First-principles data

| Formula | Symmetry | Theory | Remark | Ru2Ge3–Ru2Si3 mixing energy (P-4c2 endmembers as reference) [meV/atom] |
|---|---|---|---|---|
| monoclinic ordered Ru2Si2.25Ge0.75 | C2, monoclinic | GGA-PBEsol | doubtful: the cell and its end members may not have kept one structure | 18.39 |